Calculated properties

crystal  space group  case  method  lowest q = 0 optical phonon frequency ν_opt (minus sign if imaginary) [cm⁻¹]  orientation-averaged phonon thermal conductivity at 300 K [W m-1 K-1]  lattice thermal conductivity (κxx + κyy + κzz)/3 at 300 K with one isotope per element [W m-1 K-1]
Mg4SSe3  Pm-3m  pressure: 3 GPa  r2SCAN  83.15  12.14  12.42